Simulation summary

We ran r2SCAN+rVV10 on lead(II) titanate in C2/m, no. 12 and found that its ΔEf is -2.48 eV atom⁻¹. In the lab, PbTiO3 (macedonite, P4mm) shows a formation enthalpy of -1198.7 kJ/mol (298.15 K).

When MnBaO2Br in Cmcm, no. 63 is calculated with r2SCAN+U, the volume per atom is 22.1 Å³/atom.

We ran r²SCAN on RuBaO5 in R-3c, no. 167 and found that its ratio of bulk modulus to shear modulus is 2.05, its vl is 3.60 km s⁻¹, its speed of sound (transverse waves) is 1.96 km s⁻¹, its average sound velocity is 2.18 km s⁻¹, its Debye temperature (ΘD) is 255 K and its minimum lattice thermal conductivity κ_min is 0.64 W/(m K).

When Ni4La3 in Immm, no. 71 is calculated with r²SCAN, the K0 is 62 GPa.

When ZnRh9W2 in P4/mmm, no. 123 is calculated with r²SCAN, the principal component of the electric field gradient at the tungsten site is 0.81 ×10²¹ V/m², the asymmetry parameter η of the W EFG tensor is 0.00, the principal component of the electric field gradient at the zinc site is 1.64 ×10²¹ V/m², the asymmetry parameter η of the Zn EFG tensor is 0.00, the absolute value of eQV_zz/h at the zinc nucleus is 4.84 MHz and the frequency of the uppermost Zn NQR line is 1.45 MHz.

We ran r²SCAN on RuNi8 in I4/mmm, no. 139 and found that its plasma frequency is 5.61 eV, its square root of the mean-square Fermi velocity is 4.19 ×10⁵ m/s, its ρ·λ is 8.16 ×10⁻¹⁶ Ω m², its minimum plasma frequency is 5.50 eV, its largest principal value of ωp is 5.66 eV and its ρλ product along the best axis is 8.12 ×10⁻¹⁶ Ω m².

When NpNa2RbBr6 in R3, no. 146 is calculated with r2SCAN+rVV10, the site-projected magnetic moment of Np is 3.77 μB.

When Pb2TeI2 in P-3m1, no. 164 is calculated with r2SCAN+rVV10, the electron density-of-states effective mass is 0.40 m_e, the CB effective density of states at 300 K is 6.3e+18 cm⁻³, the energy offset of the second conduction band from the first is 0.55 eV, the effective mass of a hole (m*h) is 0.53 m_e, the effective hole mass for density of states calculations is 0.52 m_e and the Nv at 300 K is 9.4e+18 cm⁻³.

When CaLaTe2 in P4/mmm is calculated with r2SCAN+rVV10, the absorption cross section per unit volume of a small sphere in water from 400 to 700 nm is 6.0 μm²/μm³ and the absorption cross section per unit volume of a small sphere in water from 700 to 1350 nm is 24 μm²/μm³.

When the Mössbauer hyperfine parameters of 119Sn in SnSc5S4 in I4/m, no. 87 is calculated with r²SCAN, the Sn isomer shift δ (vs. CaSnO3 or SnO2) is 1.97 mm/s, the Sn Mössbauer ΔEQ is 0.06 mm/s, the principal component of the electric field gradient at the tin site is -0.74 ×10²¹ V/m² and the asymmetry parameter η of the Sn EFG tensor is 0.00.

We ran r²SCAN on the Mössbauer hyperfine parameters of 121Sb in Ag2KSbS3 in P-1, no. 2 and found that its average isomer shift relative to InSb is -2.94 mm/s.

When C34H28O16 in P-1, no. 2 is calculated with r2SCAN+rVV10, the nearest-neighbour bond length d(C–H) is 1.08 angstrom, the nearest-neighbour bond length d(C–O) is 1.21 angstrom and the nearest-neighbour C–C distance is 1.37 angstrom.

We ran r2SCAN+rVV10 on C2H11N2O4P in P2_1/c, no. 14 and found that its hole effective mass at 2° from [10−1] is 40 m_e.

We ran r²SCAN on RhCaGe2 in Cmcm, no. 63 and found that its absorption cross section per unit volume of a small sphere in water from 400 to 700 nm is 21 μm²/μm³ and its absorption cross section per unit volume of a small sphere in water from 700 to 1350 nm is 7.5 μm²/μm³.

We ran r²SCAN on SrVF7 in P21/m and found that its C44 is 31.1 GPa, its C55 is 37.1 GPa, its C66 is 23.1 GPa, its C15 is -0.1 GPa, its C25 is -3.8 GPa and its C35 is 18.1 GPa.

We ran r2SCAN+rVV10 on SrTl2SiO4 in Pmn2_1, no. 31 and found that its energy above the convex hull is 89 meV/atom, its E_coh per atom is 5.11 eV atom⁻¹, its crystal density is 6.48 g cm⁻³ and its heat of formation with spin-orbit effects included is -2.218 eV atom⁻¹.